A Hf atom (in HHfI2O; bonded to O and 2 I, and to 3 O of the surface) of the adsorbed product of the step O-HfI3* + H2O → O-HfI2(OH)* + HI (earlier: HfI4 binds at O-H and loses I as HI) on hydroxylated m-HfO₂(1̄11) slab with 2.3 singly coordinated and 2.3 bridge-bonded OH groups per nm² of surface (coverage = 0.76/nm2) was studied in PBEsol ΔSCF on r2SCAN+rVV10 geometries (remark: its lab check passed, but had no case like this; the product may have lower forms; less sure for a transition metal in a compound), where its binding energy offset of the hafnium 4f7/2 photoemission peak from the substrate's own peak equals 0.51 eV.
the gas-phase ion-pair formation e⁻ + RhH(chd) → Rh(chd)⁺ + H⁻ + e⁻ (chd: 1,3-cyclohexadiene) was studied in B2GP-PLYP-D3(BJ)//ωB97X-D3(BJ) (remark: not checked against measurements), where its thermochemical threshold at 0 K equals 8.17 eV.
Within r2SCAN ΔSCF on HSE06 geometries, an Al atom (bonded to 5 O at 1.70 to 2.14 Å; 0.1 Å into the amorphous Al2O3 from the interface) in a stack of amorphous Al2O3 on amorphous SiO2 (remark: atoms' shifts narrowly missed their lab check; one small model of the interface; the frozen core made Al's shifts 12% off in test molecules) is found to have an Al 2p BE shift (reference: mean peak position inside the amorphous Al₂O₃ film) of 0.36 eV.
H trapped at a vacancy of Ta in TaC in Fm-3m (H next to 1 C, including the vacancy's formation, H taken from H2 gas, removed Ta referred to the pure element) was studied in RPBE on rescaled r2SCAN geometries (remark: not checked against measurements), where its heat of solution without zero-point correction equals 3.80 eV and its impurity solution energy after r2SCAN zero-point correction equals 3.92 eV.
Within ωB97M-V//ωB97X-D3(BJ), gaseous GaClI⁻ (anion of: chloroiodogallium) is found to have a multiplicity of the most stable spin state of 1.
Within rev-vdW-DF2 with HSE06 band edges, Sb on Ca's site in CaF2 in Fm-3m (with the pure elements as reservoirs) (remark: not checked against measurements) is found to have an E_form (E_F at midgap) of 6.24 eV and an equilibrium charge state for a mid-gap Fermi level of 1 e.
Within ωB97M-V//ωB97X-D3(BJ), the gas-phase reaction HF + cyclo[NHSiH2NHSiH2] → NH2SiH2NHSiH2F (second reactant: a molecular model of a silazane ring of two Si; surface modeled: silicon nitride) (remark: not checked against measurements; a structure keeps a stray imaginary mode) is found to have a Δ‡H at 298 K (singlet PES, referenced to separated reactants) of 31.2 kJ mol⁻¹.
Within HSE06 ΔSCF on r2SCAN+rVV10 geometries, an N atom (in C10H24MoN3; bonded to 2 C and Mo) of the adsorbed product of the step O-H* + Mo(NtBu)2(NMe2)2 → O-Mo(NtBu)2(NMe2)* + HNMe2 on hydroxylated α-cristobalite SiO₂(101) (single silanols, 4.9 OH/nm²) (coverage = 0.61/nm2) (remark: not checked against measurements; the product may have lower forms) is found to have a core-level N 1s binding-energy shift (relative to N bonded to 2 C and Mo in gaseous Mo(NtBu)2(NMe2)2) of 0.88 eV.
Within r2SCAN+rVV10, the reaction N-H* + Hf(OiPr)4 → N-Hf(OiPr)3* + iPrOH (Hf(OiPr)4 = tetraisopropoxohafnium) on β-Si3N4(0001) with 6.0 OH and 6.0 NH per nm² (1.50 nm² cell) (remark: the slab has a lower form) is found to have a product-state length of the newly formed Hf–N bond of 2.21 Å.
Within transition-state theory on optB88-vdW//r2SCAN+rVV10, methylsilane adsorbed on pristine Ge(100) with tilted dimers in a p(2×2) arrangement (1.28 nm² supercell) (remark: not checked against measurements) is found to have an activation energy for molecular desorption from the Arrhenius equation at 250 °C of 0.39 eV, a log10[k_des,mol (s⁻¹)] at 150 °C of 10.8, a log10[k_des,mol (s⁻¹)] at 250 °C of 11.7, a log10[k_des,mol (s⁻¹)] at 350 °C of 12.3 and a log10[k_des,mol (s⁻¹)] at 450 °C of 12.7.
An O atom (bonded to 2 In and 2 Zn; 2.70 Å from the defect) at an O vacancy holding one H (charge +1; as H on metal; the missing O was bonded to 1 In, 1 Ga and 1 Zn; nearest metals Zn at 1.8 Å, In at 2.0 Å, Ga at 2.8 Å, Zn at 3.0 Å and Zn at 3.3 Å) in amorphous InGaZnO4 of low density (5.24 g/cm³) was studied in HSE06 on r2SCAN geometries (remark: such values missed their lab check; a learned potential made the glass; the structure isn't a minimum in HSE06), where its C_Q(¹⁷O) equals -1.77 MHz.
The F–N complex (F_O–N_O) in monoclinic ordered Hf₀.₅Zr₀.₅O₂ in Pc (polar orthorhombic phase, Hf and Zr in alternate (001) planes, charge -2, on the O site with 2 Zr at 2.04 to 2.16 Å and 1 Hf at 2.13 Å and the O site with 2 Hf at 2.12 to 2.24 Å and 2 Zr at 2.15 to 2.26 Å, atom: Zr with 5 O at 2.11 to 2.29 Å, 1 N at 2.13 Å and 1 F at 2.23 Å, 2.1 Å from the defect) was studied in PBEsol ΔSCF on r2SCAN geometries (remark: such values missed their lab check, which had only other elements), where its Zr 3d core-level binding energy shift from the defect-free crystal equals -1.51 eV.
Within r2SCAN + one-dimensional multiphonon theory with HSE06 coupling, the C–vacancy pair (C_Si–Vac_Si) in Si (net magnetization 0 μB (q = 0), 1 μB (q = -1)) (remark: the spin is unsure; may be a broken-symmetry spin state; from an extrapolated curve; other routes probably dominate; such values missed their lab check badly, and real capture can be far faster) is found to have a hole trapping cross-section at 300 K, direct multiphonon mechanism, trap charge -1 before capture of 1.3e-16 cm².
An O atom (neighbours Ga at 1.84 Å (which has 3 O), Zn at 1.90 Å (4 O), Zn at 1.94 Å (4 O); 5.69 Å from the defect) at an O vacancy holding one H (charge 0; as H on metal; the missing O was bonded to 1 Ga and 3 Zn; nearest metals Zn at 1.7 Å, Zn at 2.0 Å, Ga at 2.2 Å, Zn at 2.3 Å and Ga at 3.3 Å) in non-crystalline Ga-Zn oxide of metal composition Ga:Zn = 1:1 was studied in LAK on r2SCAN geometries (remark: a learned potential made the glass; this form is never the stable one in HSE06), where its N_s↑ − N_s↓ in the atom's PAW sphere equals 0.006 electrons and its p-electron spin moment of the atom within its PAW sphere equals 0.057 electrons.
Within harmonic transition-state theory on optB88-vdW//rev-vdW-DF2, the reaction AlCpCl2* → AlCpCl* + Cl* on Al-terminated Al3Ta(110) (remark: the same calculation in rev-vdW-DF2 missed its lab check on barriers) is found to have a log10(k_f/s⁻¹) at 200 °C of 8.4, a log10(k_f/s⁻¹) at 300 °C of 9.2, a log10(k_f/s⁻¹) at 400 °C of 9.8, a base-10 logarithm of the per-site reverse rate constant in s⁻¹ at 300 °C and unit coverages of 12.8 and a common logarithm of the reaction probability per molecule striking the surface from the gas at 300 °C of 0.0.
Within HSE06 ΔSCF, a Si atom (bonded to 2 Si at 2.39 to 2.45 Å and 1 Ge at 2.46 Å; 0.0 Å from the defect's centre; 0.1 Å into the Si0.75Ge0.25 from the Si0.75Ge0.25/SiO2 interface at the channel's upper face) at a Si dangling bond (backed by two Si and one Ge) (charge -1; 0.1 Å into the Si0.75Ge0.25 from the Si0.75Ge0.25/SiO2 interface at the channel's upper face) in a stack of HfO₂/SiO₂ on strained Si₀.₇₅Ge₀.₂₅(001) with the in-plane lattice constant of Si (remark: atoms' shifts narrowly missed their lab check; one small model of the interface; the alloy is an ordered stand-in; the frozen core made Si's shifts 12% too large in test molecules) is found to have a Si 2p core-level shift relative to the same atom in the defect-free structure of -1.41 eV.